DFT results

Formula, Space group, System, Method, Remark, Result
Cd2 F6 Hg1, "Immm, #71", -, SevenNet-l3i5 (machine-learned potential), -, V/N 14.2 A^3/atom
Cl4 Cr1 Cs2, "I4/mmm, #139", -, LDA, -, formation energy -1.89 eV/atom
Fe2 O1 Se1, "Cmmm, #65", (001) plane strained biaxially by +1%, PBEsol, -, magnetization M 0.00 μB/atom
ordered WSe1.5Te0.5, -, "free-standing 2D crystal, biaxial strain ε∥ = +1.6%", r²SCAN+SOC, doubtful, electron affinity 3.74 eV